Simulation summary

With LAK on r2SCAN geometries, we obtain for ZnO (P63mc) with Si on 1.39% of the Zn sites (5.9×10²⁰ cm⁻³) (periodic array of neutral dopants, at the undoped r2SCAN lattice, no spin-orbit coupling) (remark: not checked against measurements) a calculated undoped host band gap of 1.463 eV.
Calculations on SiMe3(NHSiMe3) adsorbed on Si0.5Ge0.5(100)-(2×1), with one H on each dimer atom (coverage 0.82 per nm², intact) with r2SCAN+rVV10 (remark: one random arrangement of the alloy) yield a slab deformation energy of 0.00 eV, a ΔE_def of the adsorbate of 0.01 eV, an interaction energy of the strained adsorbate and surface in the distortion/interaction analysis of -0.50 eV and a nonlocal dispersion contribution to the adsorption energy of -0.40 eV.
With harmonic transition-state theory on rev-vdW-DF2, we obtain for the reaction Mo(PhEt)2* → Mo(PhEt)* + PhEt* on Mo(110) (PhEt: ethylbenzene) (remark: this method missed its lab check on barriers; the path may rise further; only an estimate, as no saddle converged) a log10 of the rate constant of the forward reaction in s⁻¹ at 200 °C of 1.6, a log10 of the rate constant of the forward reaction in s⁻¹ at 300 °C of 3.4, a log10 of the rate constant of the forward reaction in s⁻¹ at 400 °C of 4.7, a base-10 logarithm of the per-site reverse rate constant in s⁻¹ at 300 °C and unit coverages of -26.6 and a base-10 logarithm of the reactive sticking coefficient at 300 °C of 0.0.
Calculations on the gas-phase dissociation Ir(OH) → Ir + OH with PBE0-D3(BJ)//ωB97X-D3(BJ) (remark: not checked against measurements) yield a BDE(0 K) of 3.22 eV.
With rev-vdW-DF2, we obtain for the band of the Mo-O stretch of O bonded to Mo (one mode per cell) at the reacting site after the step MoO2Cl2 → MoO2Cl* + Cl* on adsorbate-free Si(100) with tilted dimers in a p(2×2) arrangement (lateral cell size 1.2 nm²) (remark: not checked against measurements; the product may have lower forms) an integrated IR absorption intensity per cell, polarised along the surface normal of 68 km/mol.
With rev-vdW-DF2, we obtain for H transfer from CH3CH2OH* to hfac* to form Hhfac* and CH3CH2O* on the Cu(111) surface (Hhfac: hexafluoroacetylacetone (enol), hfac: hexafluoroacetylacetonate) (remark: not checked against measurements) a ΔrE for separately adsorbed species of 0.01 eV.
With ωB97M-V//ωB97X-D3(BJ), we obtain for the GeH2⁻ + Br dissociation channel of isolated GeH2Br⁻ (remark: not checked against measurements) a dissociation energy D_0 of 3.75 eV.
Calculations on a Zn atom (bonded to 4 O; 3.23 Å from the defect) at an O vacancy holding one H (charge +1; as H on metal; the missing O was bonded to 1 In, 1 Ga and 1 Zn; nearest metals Ga at 1.6 Å, In at 2.1 Å, Zn at 2.4 Å, Zn at 3.2 Å and Zn at 3.3 Å) in amorphous 1:1:2 indium-gallium-zinc oxide with DFT (r2SCAN) (remark: not checked against measurements; a learned potential made the glass; without the cell's charged background, about 0.2 eV higher per unit of positive charge; with the core hole its sign may differ) yield an initial-state Zn 1s core-level shift (CLS) from the mean Zn binding energy in the defect-free film of 0.39 eV and an initial-state Zn 1s core-level shift (CLS) from the same atom's binding energy in the pristine structure of 0.16 eV.
With DFT (r2SCAN), we obtain for interstitial H in amorphous InGaZnO4 of low density (5.24 g/cm³) (mean over samples, Fermi level at the conduction band minimum, against ½H2) (remark: a learned potential made the glass; the activation energy is too high, to judge by measurements) a combined formation (lowest) and long-range migration energy, E_f + Eb, in the +1 charge state of 0.16 eV.
Calculations on Cu(Sr) in cubic SrTiO3 with DD-RSH-CAM (remark: this method missed its lab check on levels) yield a ZPL position for electron capture by a center of charge +1 of 3.64 eV, an E_rel (e⁻ capture at q = +1) of 1.50 eV, an average phonon energy ⟨ħω⟩ for electron trapping at a defect of charge +1 of 79 meV, a lower bound to the Huang-Rhys S factor for electron capture at a centre in charge state +1 of 19.0, a classical barrier for electron capture by multiphonon emission at a center of charge +1 of 0.76 eV and a photoluminescence peak energy for radiative recombination of a conduction-band electron with the defect in charge state +1 of 2.14 eV.
With hybrid DFT (HSE06), we obtain for α-Zr (space group P63/mmc) (r2SCAN structure) a (ρ₀λ)_a, constant mean free path of 16.6 ×10⁻¹⁶ Ω m², a (ρ₀λ)_c, constant mean free path of 13.2 ×10⁻¹⁶ Ω m² and a resistivity × mean free path (constant MFP, based on direction-averaged conductivity) of 15.3 ×10⁻¹⁶ Ω m².
Calculations on a surface O atom (bonded to 3 Sn; 1.3 Å below the surface's top heavy atom; one of 12 alike) of bare SnO2 rutile (110) surface with r2SCAN on r2SCAN+rVV10 geometries yield a Q_Bader of O (ground state) of -1.24 e and a Bader atomic charge q(O) in the core-hole final state, hole charge counted of -0.79 e.